Nd1 Se2 Tl1 [R-3m] by hybrid DFT (HSE06) (remark: 4f levels left out) → computed E_g (direct) 2.44 eV, computed E_gap with SO coupling 1.63 eV
Cr1 O4 W1 [C2/m], temperature: 300 by hybrid DFT (HSE06) → four-phonon scattering fraction for heat-carrying phonons at 300 K (BTE, HSE06) 2.6 %, phonon mean free path at 50% cumulative lattice thermal conductivity at 300 K (BTE, HSE06) 86.5 nm